Calculated properties

compound	system	functional	⟨d⟩ of the stretching bonds [angstrom]
α-cristobalite SiO2(101) with 4.9 single silanols per nm²	band of the Si-O stretch of O bonded to Ru and Si (one mode per cell) at the reacting site before the step O-Ru(C5H5)* + HCOOH → O-Ru(O2CH)* + CpH (earlier: RuCp2 binds at O-H and loses Cp as CpH), 1.6 nm² cell	rev-vdW-DF2	1.605